Compound & Symmetry & System & Method & Remark & Result \\
\hline
monoclinic hafnium oxide & P2₁/c & Zr–La complex (Zr_Hf–La_Hf), charge +2, spin 3/2, about C1 symmetry, nucleus: O with 1 O at 2.10 Å and 4 Hf at 2.20 to 2.45 Å, 8.04 Å from the atom with the most spin & HSE06 & - & principal ¹⁷O hyperfine value (smallest in size) -0.55 MHz; principal ¹⁷O hyperfine value (middle in size) -0.86 MHz; principal ¹⁷O hyperfine value (largest in size) -73.7 MHz; core-polarization part of the isotropic ¹⁷O hyperfine coupling 20.8 MHz \\
diamond cubic Si & Fd-3m & Ga on Si's site next to interstitial Mn, charge +1, spin 5/2, about C3v symmetry, nucleus: Si with 3 Si at 2.35 to 2.40 Å, 1 Ga at 2.49 Å and 1 Mn at 2.71 Å, 2.71 Å from the atom with the most spin, mean of 3 alike & DD-PBE0 on HSE06 geometries & - & net spin on the atom (in its Voronoi cell) 0.071 electrons \\
amorphous In-Ga-O with In:Ga = 1:5 & - & Ga atom (neighbours O at 1.81, 1.81, 1.82 and 1.96 Å; nearest metal Ga at 3.10 Å; 3.5 Å from the defect) at an O vacancy with one H 3.0 Å away (charge 0; as H on metal; the missing O was bonded to 3 Ga; the metals nearest to the vacant site are Ga at 1.6 Å, Ga at 1.8 Å, Ga at 2.2 Å, Ga at 3.5 Å and Ga at 3.5 Å) & HSE06 on r2SCAN geometries & not checked against measurements; a learned potential made the glass; this method's Ga and In couplings were 30 to 70% too small in two measured radicals; the isotropic part lacks core polarization; this form is never the stable one in HSE06 & isotropic ⁶⁹Ga hyperfine coupling 47.7 MHz; principal ⁶⁹Ga hyperfine value (smallest in size) 43.8 MHz; principal ⁶⁹Ga hyperfine value (middle in size) 44.1 MHz; principal ⁶⁹Ga hyperfine value (largest in size) 55.2 MHz \\
bilayer of boron phosphide on MoSSe (S-Mo-Se from the bottom) midway between AbA Bc and AbA Ca stacking & - & stacking written from the bottom layer up, anion sites capitalized, lattice mismatch fully accommodated by strain & optB86b-vdW & not checked against measurements & electrostatic potential step (vacuum above minus below) 894.0 mV \\
bare Ge(100), with buckled dimers (p(2×2)) & - & N atom (bonded to 2 C and Zr, and to Ge of the surface; one of 2 alike) of intact adsorbed Zr(NMe2)4, coverage 0.78 per nm² & HSE06 ΔSCF on r2SCAN+rVV10 geometries & its lab check passed, but had no case like this & core-level N 1s binding energy (from the vacuum level of the adsorbate-free surface, calibrated to one measured line) 403.71 eV \\
hydrogen interstitial (H_i) in amorphous In-W oxide with In:W = 5:1 & - & 165-atom supercell, sample 3 & r2SCAN & a learned potential made the glass; not checked against measurements; the RPA puts such levels lower in energy & transition level below conduction band (+1/-1, between each charge's most stable site, counting only the hydride at -1) -0.73 eV; transition level below conduction band (+1/-1, between each charge's most stable site) -0.25 eV \\
Ir(111) with a (2×2) O adlayer at quarter-monolayer coverage in fcc hollows & - & band of the antisymmetric C-H stretch of CH2 bonded to C and Ir (one mode per cell) at the reacting site after the step Pt(MeCp)Me3 → C9H15Pt* + H* (Pt(MeCp)Me3 dissociates at a C-H bond of the ring's methyl), A_cell = 1.0 nm² & rev-vdW-DF2 & such values missed their lab check in r2SCAN+rVV10; the product may have lower forms & harmonic wavenumber 3017 cm-1 \\
SiH3(NMe2) adsorbed on diamond(111), with one H on each top C atom & - & 1.14 intact molecules per nm² & ωB97M-V//r2SCAN+rVV10 & not checked against measurements & adsorption energy (negative if bound) -0.51 eV \\
Hf₂Si₂O₅N₂ (amorphous) & - & reaction Hf-O + H2 → Hf-H + H-O of one molecule with one Hf-O bond, at one 1.96 Å bond picked for a low transition state, with the attacked Hf bonded to 4 O and 2 N, and the leaving O to 1 Si and 1 Hf at an angle of 131° to the bond & rev-vdW-DF2 on r2SCAN+rVV10 geometries & barely checked against measurements; a learned potential made the glass; probably about 0.2 eV too low, to judge by coupled cluster on molecules; the search is unsure in glasses with a metal; the attacked bond doesn't fully break & transition-state energy (relative to the free gas and the empty glass) 1.08 eV; activation barrier (from the molecule's lowest state beside the bond) 0.73 eV \\
HfSiO4 & I41/amd & Sn on Hf's site, charge +1, spin 1/2, about C1 symmetry, nucleus: O with 1 Si at 1.66 Å and 1 Hf at 2.12 Å, with the most spin & r2SCAN on HSE06 geometries & in a test radical the isotropic part was over 25% off the all-electron value & isotropic ¹⁷O hyperfine coupling a -76.9 MHz; axial ¹⁷O hyperfine coupling b (A∥ = a + 2b) -79.6 MHz \\
NH₂/NH-terminated β-Si₃N₄(101̄0) (4.5 NH₂ nm⁻², 4.5 NH nm⁻²) & - & band of the scissor of NH2 bonded to Si (6 modes per cell) at the reacting site before the step N-H* + HfCl4 → N-HfCl3* + HCl, A_cell = 1.3 nm² & PBEsol & not checked against measurements & infrared intensity (per cell, field normal to the surface) 110 km/mol \\
one additional Ar atom incorporated in an amorphous WSi₂ matrix & - & in one cell, at the most stable site, with nearby atoms Si 2.71, Si 2.84, Si 2.91, Si 2.97, Si 3.05, Si 3.07, Si 3.14, Si 3.21, Si 3.21, Si 3.25, Si 3.31, W 3.38, W 3.44, W 3.45, W 3.49, W 3.60, W 3.70, W 3.94 Å away & r2SCAN & a most stable site has a host atom moved to another place, and a lower one may have been missed; a learned potential made the glass & Bader charge of Ar -0.15 e; rough partial volume of Ar 27.7 Å³; largest displacement of a host atom (one of Si) 1.68 Å \\
aluminum (Al) & Fm3̄m & vacancy-assisted Ti migration, substitutional on the Al site, paired with V_Al & r2SCAN & - & magnetic moment of Ti (at the transition state) 0 μB; relaxation volume (at the transition state) -2.5 Å³; shortest Ti-Al distance (at the transition state) 2.62 Å \\
aluminum nitride (AlN) & - & Na incorporated on the Al sublattice, charge +2, spin 1, about C3v symmetry, nucleus: Al with 4 N at 1.86 to 1.92 Å, 1.92 Å from the atom with the most spin, mean of 3 alike & r2SCAN on HSE06 geometries & the ground state is unsure; may be spin-contaminated & quadrupole coupling eQVzz/h of ²⁷Al 6.63 MHz; net spin on the atom (in its Voronoi cell) -0.003 electrons \\
the aqueous conversion of [Y(C3H3O4)(H2O)7]²⁺ (square antiprismatic, singlet, ligand bound by 1 carboxyl O, protonated at carboxyl O) to [Y(C3H3O4)(H2O)8]²⁺ (tricapped trigonal prismatic, singlet, ligand bound by 1 carboxyl O, protonated at carboxyl O) & - & balanced by liquid water; ligand, in any protonation state: malonate & ωB97M-V/SMD//B3LYP-D4 with no outer waters & not checked against measurements & standard Gibbs energy change at 25 °C 19.9 kJ/mol \\
α-quartz GeO2 & P3121 & interstitial Br, in the lowest form on its migration path & r2SCAN & not checked against measurements & lowest principal value of the elastic dipole (positive if it expands the crystal) (charge +1, Fermi level at the valence band top) 5.2 eV; middle principal value of the elastic dipole (positive if it expands the crystal) (charge +1, Fermi level at the valence band top) 5.9 eV; highest principal value of the elastic dipole (positive if it expands the crystal) (charge +1, Fermi level at the valence band top) 9.1 eV \\
gaseous ZrF3 & - & name: zirconium trifluoride & binary-encounter-Bethe (BEB) theory on G0W0 levels//ωB97X-D3(BJ) & not checked against measurements & total electron-impact ionization cross section at 10 eV 0.235 Å²; total electron-impact ionization cross section at 12 eV 0.458 Å²; total electron-impact ionization cross section at 15 eV 0.737 Å²; total electron-impact ionization cross section at 20 eV 2.14 Å²; total electron-impact ionization cross section at 30 eV 4.34 Å²; total electron-impact ionization cross section at 50 eV 6.55 Å² \\
V_N–H complex near the Si₃N₄/polar GaN interface & - & at a depth of 3.9 Å in GaN, measured from interface 1 between its Ga face (0001) and Si₃N₄ & TASK & one site in one model; the passivant doesn't stay bonded at the defect; the same calculation in HSE06 missed its lab check & transition level above valence band of GaN (+2/0) 1.64 eV \\
the reaction Rh(CH2CHCHCH2)(Cp)* + O* → Rh(CH2CHCHCH)(Cp)* + OH* on Rh(111) precovered with 10.2 O per nm² & - & 1.57 nm² cell & harmonic transition-state theory on r2SCAN+rVV10//rev-vdW-DF2 & the same calculation in rev-vdW-DF2 missed its lab check on clean surfaces' barriers; an adsorbate's ring lies on the surface, and has nearly left its metal; only an estimate, as no saddle converged; the slab's lower magnetic state isn't used; may be too fast, as any rise to the separated fragments isn't counted & log10 of the forward rate constant in s⁻¹ (200 °C, per site at unit coverages) -8.7; log10 of the forward rate constant in s⁻¹ (300 °C, per site at unit coverages) -4.5; log10 of the forward rate constant in s⁻¹ (400 °C, per site at unit coverages) -1.5 \\
Al₂O₃(11̄02) (α phase, clean surface) & - & ordered monolayer of the carboxylic acid C11H5F17O2 (R-COOH → RCOO* + H*, R = 1H,1H,2H,2H-perfluorodecyl, H* on a surface anion), packing density 2.05 molecules/nm², 1 per supercell & rev-vdW-DF2 & this kind of calculation missed its lab check & monolayer thickness (from the uncoated surface's top atom to the molecules', not counting H) 8.9 Å \\
reaction Ru(C2H5)Cp(CO)2* → RuCp(CO)2* + C2H5* on Ru(0001) precovered with 7.5 CO per nm² & - & lateral cell area: 1.59 nm² & harmonic transition-state theory on rev-vdW-DF2 & this method missed its lab check on clean surfaces' barriers; may be too fast, as any rise to the separated fragments isn't counted & log10 of the forward rate constant in s⁻¹ (200 °C) 7.9; log10 of the forward rate constant in s⁻¹ (300 °C) 8.7; log10 of the forward rate constant in s⁻¹ (400 °C) 9.3; log10 of the reaction probability per collision from the gas (300 °C, if the layer doesn't block it) 0.0 \\
ditantalum nitride (Ta₂N) & P3̄1m & Zn diffusing interstitially & optB86b-vdW on r2SCAN geometries & not checked against measurements & migration barrier (within the (001) plane) 1.40 eV; migration barrier (in all three dimensions) 2.99 eV; solution energy at the highest saddle (against bulk Zn) 6.73 eV; energy of the true interstitial above the lowest form, where it takes a host atom's site 0.00 eV; migration barrier as a true interstitial, never resting on a host atom's site 1.40 eV \\
monoclinic ZrO2 & P21/c & Ti on Zr's site next to a vacancy of O, in its lowest form at each charge & DD-r2SCAN & the supercell may bias an open shell's anisotropy; not checked against measurements & slope of the formation energy with tensile biaxial strain in the (001) plane (charge +1, Fermi level at the valence band top) 89 meV/%; slope of the formation energy with tensile strain under uniaxial stress along [100] (charge +1, Fermi level at the valence band top) 35 meV/% \\
niobium carbide (NbC) & Fm3̄m & vacancy-assisted Ag migration, substitutional on the Nb site, paired with V_Nb & r2SCAN & - & Bader charge of Ag (in the lowest state) -0.10 e; magnetic moment of Ag (in the lowest state) 0 μB; relaxation volume (in the lowest state) 0.2 Å³; shortest Ag-C distance (in the lowest state) 2.43 Å; shortest Ag-Nb distance (in the lowest state) 2.84 Å \\